r²SCAN gives MgRu$_2$O$_6$ (magnesium ruthenium oxide) (P-31m, No. 162) a shear modulus μ of 65 GPa and an E of 166 GPa.
r2SCAN+rVV10 gives AgAuSe$_3$Te (P2$_1$/m, No. 11) a mass per unit volume of 7.58 g cm⁻³, an E$_{compound}$ − E$_{competing}$ phases of 0 meV/atom, an atomization energy per atom of 3.03 eV/atom and a N(E$_F$) of 0.05 per eV per atom.